Computed values

According to HSE06//r2SCAN+rVV10, the reaction HF(g) → HF(surface, split or whole) on initially unpassivated, dimerized silicon (100) in the buckled p(2×2) structure, after taking up 6.8 HF per nm² by adsorption (surface area of 1.18 nm² per cell) (remark: r2SCAN+rVV10 missed its lab check on metals; a rebuilt layer, which a real surface needn't reach) has a mean reaction energy (from zero up to this coverage) of -2.20 eV and a mean reaction energy (from 5.1 per nm² up to this coverage) of -1.43 eV. At the HSE06+D3(BJ)//r2SCAN+rVV10 level, a cluster of 4 Sb atoms on α-cristobalite SiO₂(101) with 4.9 surface F per nm² (lowest-energy geometry found, no chemical reaction with the support) (remark: the same calculation in r2SCAN+rVV10 missed its lab check) shows a binding energy per atom against isolated adatoms (positive if bound) of 2.18 eV, a binding energy per atom against free atoms (positive if bound) of 2.42 eV and an energy to split into adsorbed clusters of 2 and 2 atoms of 3.30 eV. According to r²SCAN, a Si dangling bond with back-bonds to two Si and one Ge near the interface between SiO₂ and Si₀.₅Ge₀.₅(001) pseudomorphic to Si (0.8 Å into the Si0.5Ge0.5 from interface 2, total charge 0, reaction: Si• + H2 → Si-H + H) (remark: one path at one site in one model; the released atom ends up bonded, not free; the same calculation in HSE06 missed its lab check) has a forward barrier of 1.04 eV. At the RPBE level, Mg at the Σ5 (210)[001] symmetric tilt grain boundary in bcc Mo (1.13 solute atoms per nm²) (remark: the same calculation in r2SCAN missed its lab check) shows a segregation energy from its most stable site in bulk Mo (negative if bound) (most stable site) of -0.59 eV.